Calculated properties

## wurtzite AlN (P63mc), Ge on Al's site next to a vacancy of N, charge +1, spin 1/2, about Cs symmetry, nucleus: Al with 4 N at 1.88 to 1.90 Å, 6.17 Å from the atom with the most spin, mean of 2 alike
HSE06 results
remark: the isotropic part lacks core polarization
a_iso(²⁷Al): 11.2 MHz
b(²⁷Al) = (A_∥ − A_iso)/2: 1.31 MHz